At the r2SCAN level, tetragonal BaMgIrIn2 in P4/mmm, no. 123 shows a ⟨V_Bader⟩(Ba) of 31.0 Å^3, a ⟨V_Bader⟩(Mg) of 10.1 Å^3, a ⟨V_Bader⟩(Ir) of 37.8 Å^3 and a ⟨V_Bader⟩(In) of 29.3 Å^3.

According to r2SCAN, tetragonal FeRh5Zn4 in P4/mmm, no. 123 has a bare Drude plasma energy of 5.84 eV, a smallest principal Drude plasma energy ħω_p of 4.39 eV, a first (lowest) plasmon energy of 19.17 eV, a −Re(ε)/Im(ε) at a wavelength of 633 nm of 0.00, a percentage of solar radiation absorbed by an opaque slab of 38 % and a T_lum (film thickness 10 nm) of 24 %.

According to r2SCAN+rVV10, Cs2CoCrSe4 in Fddd has an E_f of -0.93 eV atom⁻¹.

According to r2SCAN, orthorhombic YbIrGe in Pnma, no. 62 has a bare Drude plasma energy of 1.87 eV, a smallest principal Drude plasma energy ħω_p of 1.33 eV, a percentage of solar radiation absorbed by an opaque slab of 49 %, a T_lum (film thickness 10 nm) of 32 % and an average interband ε₂ between 800 and 2500 nm of 31.

At the r2SCAN+rVV10 level, monoclinic HgSnS in P2_1/m, no. 11 shows a compression modulus of 22 GPa.

At the HSE06 level, triclinic Ra3TiTa2O9 in P-1, no. 2 shows a computed direct gap Eg^dir of 1.16 eV and a bandgap calculated with spin–orbit coupling (SOC) of 0.71 eV.

At the r2SCAN level, monoclinic LaAu6 in C2/c, no. 15 shows a worst-axis resistivity scaling figure of merit ρ0 × λ of 32.8 ×10⁻¹⁶ Ω m².

According to r2SCAN+rVV10, orthorhombic K3TaSe4 in Pnma, no. 62 has an E_f of -1.32 eV atom⁻¹.

According to r2SCAN+rVV10 shifted to the HSE06 gap, monoclinic Sb3SBr7 in Cm, no. 8 has a computed offset of the absorption onset above the band gap of 0.33 eV, a photon energy hν at the 10 per micron onset of direct absorption of 3.24 eV, a direct-transition absorption coefficient α(589 nm) of 0.00 per μm and a photovoltaic efficiency limit of a 0.5 μm film from direct optical transitions of 5.8 %.

According to r2SCAN + SOC, cubic Mn2CrSi in Fm-3m, no. 225 has a spin magnetization of 0.84 T.

At the HSE06 level, tetragonal BiAlRuO6 in P4_2nm, no. 102 shows a computed energy band gap of 1.44 eV.

According to r2SCAN+rVV10, tetragonal Ba2AuSb in P4/mmm, no. 123 has a Fermi-level DOS including spin-orbit effects of 0.32 per eV per atom.